compound; space group; method; remark; electron effective mass [m0]
HgPb4SSe4; R3m; TASK; -; 0.18
Ca6S5; C2/m; DFT (r2SCAN); doubtful; 0.61
MgZnI2; P63/mmc; DFT (LDA); -; 0.49
NaCl2F; P4/mmm; DFT (r2SCAN); -; 0.56
GaNaBr3; C2/m; DFT (r2SCAN); -; 1.20
BaCaPdO4; P2/m; r²SCAN+D3(BJ)-ATM; -; 1.85
Ga5As4Sb; I-4m2; hybrid DFT (HSE06); -; 0.05
Si2SSe3; Cm; rVV10; -; 0.63
GaTlLi2Te4; I-4; r²SCAN+D4; doubtful; 0.49
CaMg5P4; P-3m1; PBEsol+D3; -; 0.40
Zn5SeS3Te; Cm; DFT (r2SCAN); -; 0.16
B4P2AsSb; R3m; DFT (r2SCAN); -; 0.30
Sn2ZrSSe5; P3m1; mBEEF; -; 0.48
MoBa3O6; C2/m; AM05; -; 0.82
B4CO4; I-4; DFT (r2SCAN); -; 0.54
ScHBrI; R3m; rev-vdW-DF2; -; 1.14
Ca2RbCsSb2; P4mm; hybrid DFT (HSE06); -; 0.23
TaLiSe2; P-6m2; DFT-PBEsol; -; 0.54
AlGa2P2As; Imm2; DFT (r2SCAN); doubtful; 0.37
GaAlInSc2N5; Cm; DFT (r2SCAN); -; 0.59
CdCa2SeO6; R-3; r²SCAN+D3(BJ)-ATM; -; 0.48
RhAgK2H6; P-3m1; HISS; -; 0.60
KRbCs2Cl4; P2/m; PBEsol+D3(BJ); -; 0.41
Cd4MgS5; Imm2; DFT-PBEsol; -; 0.15